Simulation summary

According to r²SCAN+SOC, InTi3B [Pm-3m, no. 221] has an atomic volume of 16 A^3/atom.